{"compound": "Mo vacancy near the amorphous HfO2/monolayer MoS2 interface", "system": "interface 2, 3.1 Å into the single-layer MoS2, bonded to 6 S", "method": "r2SCAN+rVV10", "remark": "one site in one model; a metastable level in HSE06; the carrier is trapped on other atoms nearby; not converged with the cell's size; the same calculation in HSE06 missed its lab check", "transition level above valence band of monolayer MoS2 (+1/0) [eV]": 0.80}